Calculated properties

[DFT-LDA] Au2CO3 [P21/m] (remark: doubtful: it includes the strain energy of another functional's geometry): E_f = -0.58 eV per atom
[mBEEF] Sb1 Te2 Tl1 [R-3m, No. 166]: calculated minimum direct band gap = 0.216 eV
[hybrid DFT (HSE06)] S1 Sc2 Te2 [R-3m, No. 166], ε_biax = -0.8% in the (0001) plane (remark: doubtful): calculated minimum direct band gap = 1.430 eV
[TM] Al6 Nb1 W2 [C222, No. 21], under an applied pressure of 6 GPa: atomic volume = 15.0 A^3/atom
[DFT-LDA] Au1 Li4 [I4/m, No. 87] (remark: doubtful: it includes the strain energy of another functional's geometry): E_f = -0.32 eV per atom
[DD-r2SCANH] Be7 Mg1 S5 Se3 [P3m1, No. 156]: onset energy of strong light absorption (abs. coeff. 10/μm) = 6.244 eV, optical reflectivity at a wavelength of 589 nm = 14.45 %, real part of the complex refractive index at 589 nm = 2.227, absorption index k at 589 nm = 0.000, real part of the complex refractive index at 193 nm = 3.205, absorption index k at 193 nm = 0.201
[vdW-DF-cx] Cu1 Ga1 Mg4 [I422, No. 97], ε_biax = +2.4% in the (110) plane (remark: doubtful): strain energy E_s = 6.808 meV/atom
[DFT (PBEsol)] Co1 Mn2 Nb1 O6 [P1, No. 1]: largest on-site spin moment = 3.600 μB
[DSH] O8 Pb1 Rb2 Se2 [R-3m, No. 166]: calculated band-gap energy = 7.07 eV
[rSCAN] Mn1 S4 Y2 [Fd-3m, No. 227], [001] axis strained by +3%, remaining dimensions unchanged: reciprocal of the direction-averaged inverse hole effective mass = 0.528 m0, largest on-site spin moment = 4.400 μB
[HISS] Hf1 Mo2 N2 V1 [Amm2, No. 38], in the TiVMo2N2 lattice: calculated band-gap energy = 0.00 eV
[r2SCAN+D3(BJ)] Re1 S6 Se2 Ta3 [Imm2, No. 44]: length of lattice vector a = 3.293 Å, b-axis lattice constant = 24.99 Å, lattice parameter c = 5.700 Å, density = 7.639 g/cm³, ⟨d_NN⟩ = 2.452 Å, distance from tantalum to the closest atom in its first coordination shell = 2.442 Å
[r2SCAN+D3(BJ)] Bi2SbGaTe6 [R3m]: E_f = -0.20 eV per atom
[PET-OMAD-S+D3(BJ) (machine-learned potential)] C16H24Cl2N2O4 [P-1, No. 2], ε_biax = +1% in the (001) plane: strain energy E_s = 0.080 meV/atom, avg. in-plane stress (+ = tension) = 0.176 GPa
[PBEsol+SOC] Ru1 Ti2 [P-3m1, No. 164]: total magnetic moment per atom = 0.29 μ_B/atom
[DFT (PBEsol)] CoPt6Fe5 [Cmmm]: longest Co–neighbour distance in the first coordination sphere = 2.651 Å